Simulation summary

When Al₂Ni₂PtCo in No. 99 is calculated with HSE12s, the calculated electronic band gap is 0.00 eV.

We ran r²SCAN on Pt₃V in No. 221 and found that its DOS within ~0.4 eV of EF is 0.877 states/eV per atom, its spin polarization near the Fermi level is 58.48 % and its maximum local spin moment is 1.736 μ_B. When Pt3V (phase not stated) is measured, the ordered moment is 1 μB (for V, 1.7 K, atomically ordered).

When the BiAsS₃ (001) surface in No. 62 (6.5 Å thick layer) is calculated with PBEsol, the calculated Eg^dir is 1.164 eV.

We ran r²SCAN on neutral Ag on the Al site (next to 2 Ag and 10 Cu) in Al₃Cu₇Ag₂ in No. 44 (36-site supercell) and found that its DOS within ~0.4 eV of EF is 0.281 states/eV per atom.

When the ZnAgAsO₄ (100) surface in No. 82 (7.5 Å thick layer) is calculated with r²SCAN, the mean nearest-neighbor separation is 1.798 Å, the vertical distance between the film's topmost and bottommost nuclei is 7.097 Å and the shortest interatomic distance d_min is 1.657 Å.

We ran r²SCAN on a Cu atom occupying an Ag lattice site in Ag₂Au₄Pd₅ in No. 2 (1 of 6 replaced) and found that its DOS within ~0.4 eV of EF is 0.577 states/eV per atom.

We ran HSE06 on a (010)-cut slab of SnRuLa₃ (ca. 7 Å thick, in the ordered crystal's own setting) and found that its vacuum work function is 2.16 eV.

We ran HSE06 on BeIn2GeN4 in I-42m and found that its calculated electronic band gap is 1.95 eV.

When the Fe₂BaSi₂ (101) surface in No. 139 (15.2 Å thick layer) is calculated with r²SCAN, the vacuum work function is 3.57 eV.

We ran HSE06 on Si substituting for Ge in Ge3P4 in P-43m (1 in 24) and found that its calculated largest energy gap near the Fermi level is 0.739 eV and its calculated energy gap between occupied and unoccupied states is 0.739 eV.

We ran SG4 on the InBi₂O₄F (010) surface in No. 12 (8.5 Å thick layer) and found that its ionisation energy is 5.46 eV.

When a sheet of CrGaSe3 in P21/m (2 layers) is calculated with r²SCAN+rVV10, the EA is 4.79 eV.

We ran GAM on L12 Cu₃Au and found that its DOS within ~0.4 eV of EF is 0.287 states/eV per atom.

We ran GAM on a neutral Pd-on-Mg antisite (next to 2 Ca, 9 Mg and 1 Pd) in CaMg11Pd in P-1 (26-atom cell) and found that its DOS within ~0.4 eV of EF is 0.482 states/eV per atom.

When a Se atom occupying a Ge lattice site in rutile germania (12.5% Se-doped) is calculated with LDA, the calculated largest energy gap near the Fermi level is 1.638 eV and the calculated energy gap between occupied and unoccupied states is 1.638 eV. Experimentally, undoped GeO2 (rutile, P42/mnm) has a band gap of 4.68 eV.

When BiPbK in No. 186 is calculated with PET-OMAD-S (machine-learned potential), the ΔHf is -0.24 eV per atom.